Computed values

Task: estimate the rev-vdW-DF2 result for the reaction Ir(cod)(Cp)* → Ir(cod)* + (Cp)* on Ir(111) precovered with 1.2 (Cp) per nm² (1.61 nm² cell, cod: 1,5-cyclooctadiene) (remark: this method missed its lab check on clean surfaces' barriers; DFT didn't follow the whole path; it binds differently on the clean surface; the clean surface's value is doubtful).
Answer: energy of the transition state less that on the clean surface, both relative to the gas 0.20 eV

Q: What does HSE06 (relaxed in HSE06) give for Cl_O in amorphous In-Ga-Zn-O (In:Ga:Zn = 5:1:6) (at an O site originally bonded to Zn at 1.90 Å, Zn at 1.93 Å, In at 2.09 Å) (remark: a learned potential made the glass; not checked against measurements; one site in one model; a lower form exists; includes a lasting rearrangement of the glass)?
A: The Fermi level, counted upwards from the conduction band minimum, at which the ion takes two electrons and parts into a neutral O vacancy and a distant ion (charge +1) is 0.90 eV.